Calculated properties

compound, space group, case, theory, remark, computed E_g [eV]
CdPI, Cmcm, -, rVV10, -, 0.00
YbMn2Ge2, I4/mmm, +0.8% biaxial strain in the (001) plane, PBEsol, not the ground state; 4f levels left out, 0.00